Calculated properties

La7RuPdTe2 in Cm; GGA-PBE (remark: doubtful: the average over energy may be far from the value at the Fermi level itself, and can even change the other way); DOS within ~0.4 eV of EF 0.937 states/eV per atom